gaseous Zn(SMe), name: (methanethiolato)zinc by binary-encounter-Bethe (BEB) theory on Hartree-Fock orbitals with an ωB97M-V threshold (remark: not checked against measurements) → peak total electron-impact ionisation cross-section 10.1 Å², electron energy E_max at peak ionization cross section 64 eV
orthorhombic Ca2Ag7 (Cmcm, orthorhombic), r2SCAN structure, axes b < a < c by LAK + Boltzmann transport with a constant mean free path (remark: the same calculation in r2SCAN missed its lab check) → ordinary low-field Hall coefficient RH for B ∥ a at 295 K (negative for electrons) 4.40 ×10⁻¹⁰ m³/C, ordinary Hall coefficient R0 at 295 K in a weak field parallel to b (negative for electron-like carriers) 3.38 ×10⁻¹⁰ m³/C, low-field ordinary RH (295 K, H ∥ c) 4.14 ×10⁻¹⁰ m³/C, ordinary Hall coefficient R0 in the weak-field limit at 295 K, averaged over directions (negative for electron-like carriers) 3.97 ×10⁻¹⁰ m³/C